Calculated properties

Q: What does PBEsol on r²SCAN geometries give for Mo_i in HfB2 (P6/mmm, #191) (remark: not checked against measurements; may not be converged with the cell's size; it pushes an atom of B off its site)?
A: The solution energy (against bulk Mo) is 13.17 eV.

Q: What does RPBE on r²SCAN geometries give for V on Ti's site in TiN (Fm-3m) (rich limits set by the pure elements or spontaneous vacancies, ignoring other compounds) (remark: not checked against measurements)?
A: The solution energy (Ti-rich, V from bulk V) is 0.41 eV and the solution energy (N-rich, V from bulk V) is -1.35 eV.

Task: estimate the RPBE on r²SCAN geometries result for Rh on Re's site in Re (P63/mmc) (remark: not checked against measurements).
Answer: solution energy (against bulk Rh) -0.48 eV

Q: What does r²SCAN give for interstitial Br in Ni3Si (Pm-3m) (most stable site, Br takes a site of Si and pushes that atom out, Br next to 10 Ni, one Si atom moved from its own site to a site of Ni, host Ni displaced off the lattice sites, Br taken from HBr with release of H2) (remark: not checked against measurements; the small cell strains the interstitial, raising its energy)?
A: The solution energy (without zero-point energy) is 8.30 eV and the solution energy (with zero-point energy) is 8.31 eV.

Task: estimate the r²SCAN+rVV10 on rescaled r²SCAN geometries result for C bound to the N vacancy in Nb2N (P-31m, #162) (the lowest of the inequivalent N sites, C next to 6 Nb, including the vacancy's formation, C taken from diamond, removed N referred to the pure element) (remark: not checked against measurements).
Answer: solution energy (without zero-point energy) 1.23 eV

Task: estimate the PBEsol on r²SCAN geometries result for Cu_Ru in Ru2Al3 (I4/mmm, #139) (rich limits set by the pure elements or spontaneous vacancies, ignoring other compounds) (remark: not checked against measurements).
Answer: solution energy (Ru-rich, Cu from bulk Cu) 1.07 eV and solution energy (Al-rich, Cu from bulk Cu) -0.61 eV

Q: What does PBE0-D3(BJ) on r²SCAN+rVV10 geometries give for one H2O molecule in In2O3 glass (at one cell's lowest site, centred 1.82 Å from the nearest atom of the undisturbed glass, closest contact H to O 1.30 Å) (remark: not checked against measurements; a learned potential made the glass; for the intact gas, which may also react with the glass; a lower site may be missing)?
A: The solution energy (from the free gas, negative if bound) is -0.15 eV.

Q: What does DD-PBE0 on r²SCAN geometries give for interstitial Nb in a-SiCN:H with 39 at.% H (charge +1, Fermi level at mid-gap, mean over cells' lowest sites) (remark: not checked against measurements; the glass is a bond-switching model)?
A: The solution energy (against a free Nb atom) is -3.67 eV.